Calculated properties

ordered Zr0.25Ti0.75Si in Pm, no. 6 was studied in PBEsol, where its unit-cell edge length a equals 5.056 Å, its b-axis lattice constant equals 3.660 Å, its c equals 6.596 Å, its density equals 4.722 g/cc, its mean nearest-neighbour distance equals 2.498 Å and its angle β between the conventional lattice vectors a and c equals 90.67 °.
Within PBE+D3(BJ), InB3N3As in Pmm2, no. 25 (under an applied pressure of 1 GPa) is found to have a unit-cell edge length a of 2.607 Å, a b-axis lattice constant of 6.517 Å, a c of 8.201 Å, a density of 3.148 g/cc, a mean nearest-neighbour distance of 1.553 Å and a min. In–1NN distance of 2.213 Å.
KHfPBr2 in P-6m2, no. 187 was studied in PBEsol, where its unit-cell edge length a equals 4.344 Å, its c equals 9.260 Å, its density equals 4.482 g/cc and its mean nearest-neighbour distance equals 2.706 Å.
Within PBE, AlBNP in P3m1, no. 156 (under an applied pressure of 5 GPa) is found to have a unit-cell edge length a of 3.144 Å, a c of 5.284 Å, a density of 3.039 g/cc and a mean nearest-neighbour distance of 1.763 Å.
Within PBEsol, InGa2ScN4 in P3m1, no. 156 is found to have a unit-cell edge length a of 3.343 Å, a c of 10.81 Å, a density of 5.635 g/cc, a mean nearest-neighbour distance of 1.999 Å, a min. Ga–1NN distance of 1.937 Å and a maximum distance from Ga to its first-shell neighbors of 2.017 Å.
Within PBEsol, LaYRu6Si4 in Pmmm, no. 47 (ε_biax = -2% in the (010) plane) is found to have a unit-cell edge length a of 3.549 Å, a b-axis lattice constant of 5.649 Å, a c of 9.389 Å, a density of 8.351 g/cc, a mean nearest-neighbour distance of 2.504 Å and a min. Si–1NN distance of 2.366 Å.
Within PBEsol, Mg4CdZnO6 in P-3m1, no. 164 (-1% [11-20] uniaxial strain) is found to have a unit-cell edge length a of 3.038 Å, a c of 15.05 Å, a density of 5.154 g/cc, a mean nearest-neighbour distance of 2.123 Å, a min. O–1NN distance of 2.090 Å and a maximum distance from O to its first-shell neighbors of 2.327 Å.
NbWO4 in Cmmm, no. 65 (+1.6% [010] uniaxial strain) was studied in PBEsol, where its unit-cell edge length a equals 6.986 Å, its b-axis lattice constant equals 7.156 Å, its c equals 2.748 Å, its density equals 8.238 g/cc, its mean nearest-neighbour distance equals 2.004 Å and its min. Nb–1NN distance equals 2.058 Å.
Li6Ti2CrF18 in P-3m1, no. 164 was studied in PBE+U, where its unit-cell edge length a equals 8.711 Å and its c equals 4.545 Å.
BaCdF4 in R-3m, no. 166 was studied in PBEsol, where its unit-cell edge length a equals 4.135 Å, its c equals 19.75 Å, its density equals 5.548 g/cc and its mean nearest-neighbour distance equals 2.390 Å.
NiGaZn2 in P4/mmm, no. 123 (ε_biax = +1.5% in the (001) plane) was studied in PBE, where its unit-cell edge length a equals 2.782 Å, its c equals 7.509 Å, its density equals 7.407 g/cc, its mean nearest-neighbour distance equals 2.589 Å, its min. Ni–1NN distance equals 2.525 Å and its maximum distance from Ni to its first-shell neighbors equals 2.782 Å.
Within PBE, La2FeTiO6 in P4/mmm, no. 123 (under an applied pressure of 6 GPa) is found to have a unit-cell edge length a of 5.530 Å, a c of 3.872 Å, a density of 6.698 g/cc, a mean nearest-neighbour distance of 2.091 Å, a min. Fe–1NN distance of 1.936 Å and a maximum distance from Fe to its first-shell neighbors of 1.990 Å.